CsMnCu₃As₂ in P3̄m1 by r2SCAN+rVV10 → ρ 6.35 g/cc, E_compound − E_competing phases 60 meV/atom, crystal binding energy relative to isolated atoms 3.52 eV atom⁻¹, Fermi-level density of states 0.31 per eV per atom
spinel ZnRh₂O₄ by DFT-r2SCAN → bulk modulus B0 201 GPa
wolframite-type FeWO₄ by DFT-r2SCAN → ρ 7.62 g/cc [measured: density = 7.52 g/cm³ (ferberite, monoclinic, X-ray)]
MgAu₆Sb in Fm3̄m by r2SCAN+rVV10 → ρ 15.19 g/cc, crystal binding energy relative to isolated atoms 3.52 eV atom⁻¹, Fermi-level density of states 0.277 per eV per atom
NiPdTe2 in P-3m1, compare: elements by DFT (LDA) → V0 (LDA) 18.90 A^3/atom, E_f (LDA) -0.294 eV atom⁻¹
TeI₂ in C2/m by r2SCAN+rVV10 → magnetization M 0.0 μB/atom
Na₃CoH₆ in Fm3̄m by DFT-HSE06 → calculated VBM–CBM gap 4.4 eV
KCuCl3 in Cmcm by DFT-HSE06 → calculated VBM–CBM gap 2.5 eV
ZnBe₂N₂ in I4̄m2 by DFT-HSE06 → calculated Eg (direct) 3.39 eV
Ag₂S in Cmcm by DFT-r2SCAN → r2SCAN high-frequency relative permittivity 9.06
ZrTe₃ in P2₁/m by r2SCAN+rVV10 → ΔHf -0.8 eV atom⁻¹
Ni₂ZnB in P2₁/m by DFT-r2SCAN → ρ 8.08 g/cc, E_compound − E_competing phases 9 meV/atom, crystal binding energy relative to isolated atoms 4.52 eV atom⁻¹, Fermi-level density of states 0.28 per eV per atom